Formula	Space group	System	Functional	Remark	¹¹⁵In nuclear quadrupole coupling constant [MHz]	Spin density integrated over the atom's Voronoi cell [electrons]
c-In2O3	-	manganese at the indium position, charge 0, spin 2, on the In site with 6 O at a mean 2.19 Å, about C2 symmetry, nucleus: In with 6 O at 2.13 to 2.25 Å, 3.31 Å from the atom with the most spin, mean of 2 alike	r2SCAN on HSE06 geometries	-	103	0.005
monoclinic InGaZnO4	P2/m	tin–vacancy defect pair (Sn_Ga–V_Zn), Ga and Zn ordered in rows, charge 0, spin 1/2, about C1 symmetry, nucleus: In with 6 O at 2.13 to 2.22 Å, 2.22 Å from the atom with the most spin, the higher in isotropic coupling's size of 2 such	PBEsol on HSE06 geometries	this charge is never the stable one	190	-0.003